DFT results

According to r²SCAN, NaCr5Se8 (P-1) has a magnetic moment of 1.07 μB/atom.